r2SCAN-D4//ωB97X-D3(BJ) run on gas-phase dissociative ionization e⁻ + RhCp(CO)(CNMe) → RhCp(CNMe) + CO⁺ + 2 e⁻, CNMe: methyl isocyanide (remark: not checked against measurements; a ground state's spin is unsure) finished: reaction threshold energy from thermochemistry at 0 K = 16.49 eV
CCSD(T)//ωB97X-D3(BJ) run on gas-phase electron-impact dissociative ionization e + CHF2OCH3 → CH3OCF2⁺ + H + 2e, parent molecule: difluoromethyl methyl ether finished: reaction threshold energy from thermochemistry at 0 K = 11.63 eV
r2SCAN-D4//ωB97X-D3(BJ) run on gas-phase ion-pair formation e⁻ + AlF3(py) → AlF3⁻ + pyridine⁺ + e⁻, py: pyridine (remark: not checked against measurements) finished: reaction threshold energy from thermochemistry at 0 K = 9.64 eV
r2SCAN-D4//ωB97X-D3(BJ) run on H-loss channel forming HfCl2⁻ in DEA to gaseous HfHCl2 (remark: not checked against measurements) finished: reaction threshold energy from thermochemistry at 0 K = 1.91 eV
CCSD(T)//ωB97X-D3(BJ) run on electron-attachment-induced cleavage of vapor-phase TiOF into neutral TiF and the atomic oxygen anion (remark: not checked against measurements; some of this molecule's thresholds have a large triples correction) finished: reaction threshold energy from thermochemistry at 0 K = 5.64 eV
CCSD(T)//ωB97X-D3(BJ) run on electron-attachment-induced cleavage of vapor-phase CHF2I into neutral CHFI and the atomic fluorine anion (remark: not checked against measurements) finished: reaction threshold energy from thermochemistry at 0 K = 1.59 eV
B2GP-PLYP-D3(BJ)//ωB97X-D3(BJ) run on gas-phase electron-impact dissociative ionization e + SF2Cl → SFCl⁺ + F + 2e (remark: not checked against measurements) finished: reaction threshold energy from thermochemistry at 0 K = 11.69 eV
PBE0-D3(BJ)//ωB97X-D3(BJ) run on dissociative electron attachment to gas-phase InCl(NH2)2 forming NH2⁻ and InCl(NH2) (remark: not checked against measurements) finished: reaction threshold energy from thermochemistry at 0 K = 2.31 eV
PBE0-D3(BJ)//ωB97X-D3(BJ) run on gas-phase ion-pair process e⁻ + SO(OH)2 → SO(OH)⁺ + OH⁻ + e⁻, parent molecule: sulfurous acid (remark: not checked against measurements) finished: reaction threshold energy from thermochemistry at 0 K = 10.38 eV
ωB97M-V//ωB97X-D3(BJ) run on dissociative electron ionisation of isolated BH3(PH3) (products: BH3, PH3⁺, 2 e⁻) (remark: not checked against measurements) finished: reaction threshold energy from thermochemistry at 0 K = 10.75 eV
B2GP-PLYP-D3(BJ)//ωB97X-D3(BJ) run on gas-phase dissociative electron attachment e⁻ + Ru(allyl)2 → Ru(allyl) + allyl⁻ (remark: not checked against measurements; a ground state's spin is unsure) finished: reaction threshold energy from thermochemistry at 0 K = 2.87 eV
PBE0-D3(BJ)//ωB97X-D3(BJ) run on process CH2ClI(g) + e⁻ → CHClI(g) + H⁺(g) + 2e⁻ finished: reaction threshold energy from thermochemistry at 0 K = 17.54 eV
B2GP-PLYP-D3(BJ)//ωB97X-D3(BJ) run on gas-phase dissociative electron attachment e⁻ + tBu-amd → CH3CNC(CH3)3 + NtBu⁻, parent molecule: the neutral radical of the N,N'-di-tert-butylacetamidinato ligand (remark: not checked against measurements) finished: reaction threshold energy from thermochemistry at 0 K = 2.72 eV
PBE0-D3(BJ)//ωB97X-D3(BJ) run on gas-phase dissociative ionization e⁻ + AlHMeCl → AlHCl + CH3⁺ + 2 e⁻ (remark: not checked against measurements) finished: reaction threshold energy from thermochemistry at 0 K = 13.37 eV
B2GP-PLYP-D3(BJ)//ωB97X-D3(BJ) run on the gas-phase dissociative electron attachment e⁻ + GeCl2I → GeClI⁻ + Cl (remark: not checked against measurements) finished: reaction threshold energy from thermochemistry at 0 K = 0.43 eV
B2GP-PLYP-D3(BJ)//ωB97X-D3(BJ) run on Br-loss channel forming IrO2⁻ in DEA to gaseous IrO2Br (remark: not checked against measurements) finished: reaction threshold energy from thermochemistry at 0 K = -0.29 eV
PBE0-D3(BJ)//ωB97X-D3(BJ) run on gas-phase electron-impact dissociative ionization e + NbO(NH2) → NbO⁺ + NH2 + 2e (remark: not checked against measurements) finished: reaction threshold energy from thermochemistry at 0 K = 10.77 eV
PBE0-D3(BJ)//ωB97X-D3(BJ) run on gas-phase electron-impact dissociative ionization e + SnH(NH2) → SnH⁺ + NH2 + 2e (remark: not checked against measurements) finished: reaction threshold energy from thermochemistry at 0 K = 10.46 eV
B2GP-PLYP-D3(BJ)//ωB97X-D3(BJ) run on gas-phase dissociative electron attachment e⁻ + InMe2(SiH3) → InMe2⁻ + SiH3 (remark: not checked against measurements) finished: reaction threshold energy from thermochemistry at 0 K = 1.42 eV
r2SCAN-D4//ωB97X-D3(BJ) run on gas-phase dissociative ionization e⁻ + Ir(MeCp)(C2H4)2 → Ir(MeCp)(C2H4) + C2H4⁺ + 2 e⁻ (remark: not checked against measurements) finished: reaction threshold energy from thermochemistry at 0 K = 12.32 eV
r2SCAN-D4//ωB97X-D3(BJ) run on gas-phase ion-pair formation e⁻ + Te(tBu) → Te⁻ + tBu⁺ + e⁻ (remark: not checked against measurements) finished: reaction threshold energy from thermochemistry at 0 K = 6.65 eV
CCSD(T)//ωB97X-D3(BJ) run on electron-attachment-induced cleavage of vapor-phase TiCl3(OH) into neutral TiCl2(OH) and the atomic chlorine anion (remark: not checked against measurements; some of this molecule's thresholds have a large triples correction) finished: reaction threshold energy from thermochemistry at 0 K = 0.47 eV
PBE0-D3(BJ)//ωB97X-D3(BJ) run on gas-phase dissociative ionization e⁻ + AcOnBu → CH3CH2CH2CHOC(O)CH3⁺ + H + 2 e⁻, parent molecule: butyl acetate finished: reaction threshold energy from thermochemistry at 0 K = 10.52 eV
ωB97M-V//ωB97X-D3(BJ) run on the gas-phase dissociative electron attachment e⁻ + AlPhCl2 → AlPhCl + Cl⁻ (remark: not checked against measurements) finished: reaction threshold energy from thermochemistry at 0 K = 1.63 eV